1. cyclo[C(CH3)N(CH3)SiHN(CH3)] adsorbed on Co(0001): rev-vdW-DF2 smallest bond length between C of the adsorbate and Co of the surface 2.04 angstrom, smallest bond length between N of the adsorbate and Co of the surface 2.00 angstrom, smallest bond length between Si of the adsorbate and Co of the surface 2.19 angstrom, adsorbate C–C bond length 1.51 angstrom, longest carbon-nitrogen bond length in the adsorbate 1.48 angstrom, N–Si bond distance in the adsorbate 1.85 angstrom
2. CH₂NCH/CoAl(110) with mixed Al/Co termination: rev-vdW-DF2 smallest bond length between C of the adsorbate and Co of the surface 1.85 angstrom, smallest bond length between C of the adsorbate and Al of the surface 2.39 angstrom, smallest bond length between N of the adsorbate and Co of the surface 1.95 angstrom, smallest bond length between N of the adsorbate and Al of the surface 1.99 angstrom, longest carbon-hydrogen bond length in the adsorbate 1.11 angstrom, longest carbon-nitrogen bond length in the adsorbate 1.41 angstrom